Compound & Symmetry & System & Method & Result & experiment \\
\hline
trigonal WAlSi & No. 153 & (11$\bar{2}$0) face & DFT (LDA) & work function 4.7 eV & - \\
Ba2Zn2B6O13 & P-1 & - & r2SCAN+rVV10 & shear modulus 29 GPa; Young's modulus 77 GPa & - \\
Mg2GaSbN4 & Pc & Mn on Mg's site & r2SCAN, against HSE06's band edges & defect's donor level, below the conduction-band bottom 1.62 eV; defect's deepest level, from the nearer band edge 1.28 eV & - \\
Pd2Si & P-62m & (20-21) surface & DFT-PBEsol & work function 4.8 eV & Pd2Si (P-62m): work function 5.1 eV (approximate mid-value of reported values) \\
monoclinic KBiO$_{2}$ & No. 15 & - & DFT-HSE06 & calculated least direct gap 2.71 eV; calculated band gap with spin-orbit coupling 2.68 eV & - \\
pyrophanite (MnTiO3) & R-3 & - & r2SCANh & calculated least direct gap 3.15 eV; density 4.66 g/cm³; energy above competing phases -33 meV/atom & density 4.604 g/cm³ (X-ray density) \\
rhombohedral LiCu$_{6}$Au$_{12}$ & No. 148 & - & DFT-r2SCAN & density 15.49 g/cm³; energy above competing phases 24 meV/atom; cohesive energy 3.57 eV/atom; states at Fermi level 0.26 per eV per atom & - \\
tetragonal ordered CdSe$_{0.5}$S$_{0.5}$ & No. 115 & (112) face & DFT-r2SCAN & ionization potential 6.1 eV & - \\
orthorhombic LiGe$_{3}$P$_{3}$ & No. 55 & - & DFT-r2SCAN & shear modulus 24 GPa; Young's modulus 59 GPa & - \\
Zn24Ga23AlO24N24 & Cm & - & DFT-r2SCAN & density 5.81 g/cm³; energy above competing phases 77 meV/atom; cohesive energy 4.09 eV/atom & - \\
tetragonal Sc$_{4}$CoZn$_{3}$ & No. 123 & - & DFT-r2SCAN & largest atomic moment 1.43 μB; magnetisation 0.00 T; size of the spin polarisation at Fermi level 0.00 %; lead of parallel spins over the best other order -5 meV per magnetic atom & - \\
rhombohedral RbUI$_{6}$ & No. 148 & - & r2SCAN+rVV10 & formation energy -1.1 eV/atom & - \\